Computed values

crystal; space group; theory; electronic permittivity; ionic permittivity; refractive index; birefringence; reflectance below the gap; electronic polarisability [Å³ per formula unit]
Ho3CuSnS7; P63; r²SCAN; 7.14; 8.32; 2.67; 0.011; 0.207; 40.5
orthorhombic strontium orthogermanate (Sr₂GeO₄); Fddd; r²SCAN; 3.05; 5.35; 1.75; 0.016; 0.074; 10.9